Computed values

PBE+SOC run on elemental bismuth (Bi), thin (11-20)-oriented layer, ca. 9 Å thick, outermost bismuth exchanged for tin finished: work function = 4.0 eV
MACE-MPA-0 (machine-learned potential) run on Nb5Sb4 (space group I4/m), (001) surface, 3.6 Å film finished: surface energy = 1.4 J m-2
DFT (PBE) run on trigonal ordered In0.5Ga0.5Sb(11-20) surface (space group P3m1, no. 156), slab thickness = 4.5 Å finished: theoretical band gap Eg = 1.3 eV [experiment: bulk In0.5Ga0.5Sb (alloy, F-43m): band gap 0.43 eV]
DFT (PBE) run on tetragonal ordered Ga0.8Al0.2As(100) surface (space group I-4, no. 82), slab thickness = 9.0 Å finished: ionization potential = 4.9 eV
DFT (PBE) run on cubic Ti6Ir7Al16 (space group Fm-3m, no. 225), Sn substituting for Al (9-fold site), 1 out of 16 finished: energy of substitution = 1.4 eV
HSE06@PBE run on monoclinic InGaAl2S6 (space group Cm, no. 8) finished: theoretical band gap Eg = 2.5 eV
DFT (PBEsol) run on tetragonal PtCuAl4 (space group P4/mmm, no. 123), Ag substituting for Cu, 1 out of 4 finished: mean density of states in a window of roughly ±0.4 eV centred on EF = 0.346 states/eV per atom
GW (G0W0@PBE) run on rock salt sodium hydride finished: theoretical band gap Eg = 6.1 eV